First-principles data

Formula	Space group	Method	Modulus of elasticity in shear [GPa]	Young's modulus E [GPa]
AgRhS2	R-3m, no. 166	r²SCAN	25	70
NdZn3Pb	I4mm, no. 107	r²SCAN	33	84
LiGa4As3Te2	I-4m2, no. 119	r²SCAN+rVV10	25	66
CaY4ReIr2AlH24	R3m, no. 160	r²SCAN	32	82
GeIrSe	Pbca, no. 61	r²SCAN+rVV10	94	235
LiCo2Ga3	P-3m1	r²SCAN	74	186
RbLuF4	P21/c	r²SCAN	19	47
RbBaYWO6	P42/mmc	r²SCAN	85	214
Ca2YC6	C2/m	r²SCAN	34	90
PdBe2	P63/mmc, no. 194	r²SCAN	72	189
LiHf2Co2CuSn2	R3m	r²SCAN	63	165
Sc3C4	P4/mmm	r²SCAN	42	114
CuMnO3	P-1	r²SCAN+U	80	209
HfTaSi	P4/mbm, no. 127	r²SCAN	129	312
Li4VO4F	Cc, no. 9	r²SCAN	33	84
Fe2VSe3	P21/m, no. 11	r²SCAN+rVV10	20	50
orthorhombic SiSe2	Ibam, no. 72	r²SCAN+rVV10	7	17
RhIrSe3	P21/c, no. 14	r²SCAN+rVV10	78	200
Ta3WNi4B4	Pmn21, no. 31	r²SCAN	186	462
Mg2InN	P-3m1, no. 164	GGA-PBEsol	23	62
Cu7AuAl16	Fm-3m, no. 225	r²SCAN	58	147
Ag2InBS4	I-4	r²SCAN	18	49
NaCa2Zn4N4F	P21/m, no. 11	r²SCAN	64	160
HfSbTe	P4/nmm	r²SCAN	20	55